[r²SCAN+D3(BJ)] tantalum titanium platinum selenide Ta2TiPt2Se10 [No. 1], neutral Se vacancy defect (site 3 of 10), calculated in a cell of 30 atoms: average outward displacement of the defect's nearest neighbors = 0.051 Å, maximum displacement of a host atom from its unrelaxed position = 0.439 Å